Computed values

HSEsol gives Al4 Cr3 (space group I4/mmm) a computed band gap of 0.00 eV.
r2SCAN+SOC gives NbMoW6 (space group Pmmm) a computed band gap of 0.00 eV.
HSE06 predicts that Sr6SiGeO2 (space group Pmn21) has a computed band gap of 0.85 eV.
vdW-DF-C09 gives Al1 In1 La2 O2 (space group P4mm) a computed band gap of 0.00 eV.
HSE06 predicts that Sr4Ni4SbAs3N2 (space group P1) has a computed band gap of 0.00 eV.
r2SCAN predicts that Hf3 Ir2 Mn1 (space group P4/mmm) has a computed band gap of 0.00 eV.
HSEsol gives the (100) facet of C1 Cs1 N1 Se1 (space group Pnma) (t_film = 8.1 Å) a computed band gap of 4.63 eV.
PBEsol predicts that Cu2 Ir1 Ni3 (space group P-3m1) has a computed band gap of 0.00 eV.